a-Al₂O₃–crystalline Pt₃W interface
functional: r2SCAN with HSE06 band edges
remark: a learned potential made the glass; doubtful
hole barrier: 3.294 eV

NiSi(001) (Pnma)/Zr₃GeO₈(001) (I-42m) Schottky contact
functional: r2SCAN+rVV10 with HSE06 band edges
remark: this method failed a lab check: a barrier's change between two metals on one substrate
electron barrier: 0.85 eV
hole barrier: 4.87 eV